r²SCAN predicts that Sc2CoGe3 (space group Cm) has a mean Bader charge (Sc) of 1.51 e, a mean Bader charge (Co) of -0.73 e and a mean Bader charge (Ge) of -0.76 e.
r2SCAN+U predicts that NpZnSrO5 (space group C2/c) has a mean Bader charge (Sr) of 1.67 e, a mean Bader charge (Zn) of 1.34 e, a mean Bader charge (Np) of 2.84 e and a mean Bader charge (O) of -1.17 e.
r²SCAN gives SrLaAg2 (space group Amm2) a mean Bader charge (Sr) of 1.29 e, a mean Bader charge (La) of 1.28 e and a mean Bader charge (Ag) of -1.29 e.
r²SCAN predicts that V12Rh3Ga (space group Pmmm) has a mean Bader charge (V) of 0.60 e, a mean Bader charge (Rh) of -2.02 e and a mean Bader charge (Ga) of -1.16 e.
r²SCAN gives Ni2AlSi (space group P4/mmm) a mean Bader charge (Ni) of -1.11 e, a mean Bader charge (Al) of 1.78 e and a mean Bader charge (Si) of 0.45 e.
r²SCAN predicts that Zn5Au4Hf (space group P4/mmm) has a mean Bader charge (Hf) of 1.05 e, a mean Bader charge (Au) of -0.66 e and a mean Bader charge (Zn) of 0.32 e.
r²SCAN predicts that SnAgDy (space group P6_3mc) has a mean Bader charge (Dy) of 1.55 e, a mean Bader charge (Ag) of -0.77 e and a mean Bader charge (Sn) of -0.78 e.
r²SCAN gives Zn4CuRh (space group Cmcm) a mean Bader charge (Rh) of -0.71 e, a mean Bader charge (Cu) of -0.06 e and a mean Bader charge (Zn) of 0.19 e.
r2SCAN+rVV10 predicts that TiSe2 (space group R-3m) has a mean Bader charge (Ti) of 1.71 e and a mean Bader charge (Se) of -0.86 e.
r²SCAN predicts that NbZrSr2O6 (space group P4/mmm) has a mean Bader charge (Sr) of 1.64 e, a mean Bader charge (Zr) of 2.61 e, a mean Bader charge (Nb) of 2.52 e and a mean Bader charge (O) of -1.40 e.
r²SCAN predicts that BaNi2S3 (space group Cmcm) has a mean Bader charge (Ba) of 1.54 e, a mean Bader charge (Ni) of 0.58 e and a mean Bader charge (S) of -0.90 e.
r²SCAN gives Zn3Zr2Ca (space group P4/mmm) a mean Bader charge (Ca) of 1.28 e, a mean Bader charge (Zr) of 1.11 e and a mean Bader charge (Zn) of -1.17 e.
r²SCAN gives Ag3AmS3 (space group R-3) a mean Bader charge (Ag) of 0.39 e, a mean Bader charge (Am) of 1.67 e and a mean Bader charge (S) of -0.95 e.
r²SCAN gives Ni5LaP2 (space group Immm) a mean Bader charge (La) of 1.52 e, a mean Bader charge (Ni) of -0.04 e and a mean Bader charge (P) of -0.65 e.
r²SCAN gives AlZnIrZr (space group F-43m) a mean Bader charge (Zr) of 1.55 e, a mean Bader charge (Ir) of -2.85 e, a mean Bader charge (Zn) of -0.25 e and a mean Bader charge (Al) of 1.55 e.
r2SCAN+rVV10 predicts that GaNaCl3 (space group P2_1/m) has a mean Bader charge (Na) of 0.89 e, a mean Bader charge (Ga) of 1.14 e and a mean Bader charge (Cl) of -0.68 e.
r²SCAN gives CuIr3 (space group R-3m) a mean Bader charge (Ir) of -0.09 e and a mean Bader charge (Cu) of 0.27 e.
r²SCAN gives PtZnAsO6 (space group P-31c) a mean Bader charge (Zn) of 1.47 e, a mean Bader charge (Pt) of 1.80 e, a mean Bader charge (As) of 2.83 e and a mean Bader charge (O) of -1.02 e.
r2SCAN+rVV10 predicts that Sn2GeS4 (space group P2_1/c) has a mean Bader charge (Sn) of 1.10 e, a mean Bader charge (Ge) of 1.42 e and a mean Bader charge (S) of -0.91 e.
r²SCAN gives Co6NbTi5 (space group Immm) a mean Bader charge (Ti) of 1.32 e, a mean Bader charge (Nb) of 0.74 e and a mean Bader charge (Co) of -1.23 e.
r²SCAN predicts that Ga2TiZr3 (space group Cmmm) has a mean Bader charge (Zr) of 0.82 e, a mean Bader charge (Ti) of 0.54 e and a mean Bader charge (Ga) of -1.50 e.
r2SCAN+rVV10 predicts that OsTb4Cl4 (space group C2/c) has a mean Bader charge (Tb) of 1.54 e, a mean Bader charge (Os) of -2.87 e and a mean Bader charge (Cl) of -0.82 e.
r²SCAN gives ZnRh3CaSi (space group P-6m2) a mean Bader charge (Ca) of 1.45 e, a mean Bader charge (Rh) of -0.81 e, a mean Bader charge (Zn) of 0.21 e and a mean Bader charge (Si) of 0.78 e.
r²SCAN gives AlNi6La12 (space group Im-3) a mean Bader charge (La) of 0.87 e, a mean Bader charge (Ni) of -1.36 e and a mean Bader charge (Al) of -1.77 e.